Calculated properties

We ran r2SCAN+D4 on Al2SeS in P-6m2 (P-6m2 order with 0% unlike pairs) (remark: doubtful: it includes the strain energy of another functional's geometry) and found that its energy relative to the P-6m2 order with 33% unlike pairs is -0.161 meV/atom.
When ordered GaSe$_{0.5}$S$_{0.5}$ in P-6m2 (P-6m2 configuration, 0% heteroatomic pairs) is calculated with PBE+D3(BJ), the energy relative to the P-6m2 order with 33% unlike pairs is 0.139 meV/atom.
When ordered InSe$_{0.5}$S$_{0.5}$ in P-6m2 (P-6m2 configuration, 0% heteroatomic pairs) is calculated with r2SCAN+rVV10 (remark: doubtful: it includes the strain energy of another functional's geometry), the energy relative to the P-6m2 order with 33% unlike pairs is -0.441 meV/atom.
We ran SCAN on ScTaInC in P-3m1 (P3m1 configuration, 0% heteroatomic pairs) (remark: doubtful: it includes the strain energy of another functional's geometry) and found that its energy relative to the P-6m2 order with 33% unlike pairs is 88.52 meV/atom.